Calculated properties

AM05 gives PtNiSi (F-43m) (at 5 GPa) a D(E) averaged from about 0.2 eV below to about 0.2 eV above EF of 0.582 states/eV per atom and a ⟨vF⟩ of 6.886 10⁵ m/s.
HSE06@PBE predicts that Cs2HgCl4 (P2_1, no. 4) (-0.8% (010) biaxial strain) has a calculated band gap Eg of 4.4 eV.
PET-OMAD-S (machine-learned potential) gives rutile-type ZrO2 (P4_2/mnm, no. 136) a relative energy vs. the P42/nmc polymorph of 51.67 meV per atom.
PBEsol gives AgCrS2 (R3m, no. 160) (+2% biaxial strain in (0001), no Poisson relaxation) an avg. NN distance rNN of 2.401 angstrom, a minimum first-shell coordination distance d_min of Cr of 2.381 angstrom and a longest center-to-vertex distance in the Cr coordination polyhedron of 2.434 angstrom.